First-principles data

NbMoS3Se in P3m1 (at a pressure of 4.5 GPa) was studied in PBE+D3(BJ), where its density of states within about 0.2 eV of the Fermi level equals 0.429 states/eV per atom.
Within DFT (PBE), TaNbP2 in P-6m2 is found to have a density of states within about 0.2 eV of the Fermi level of 0.186 states/eV per atom.